## Co2Pt (space group Pnma), (100) surface, 10.3 Å film
LDA results
E_vac − EF: 4.85 eV

## bixbyite O3Y2, Pd atom occupying an Y lattice site (site 1 of 2), 1 out of 16
PBEsol+SOC results
total spin magnetic moment of the cell: 0.996 μB
maximum local spin moment: 0.555 μB
maximum absolute m_orb over all atomic sites: 0.130 μB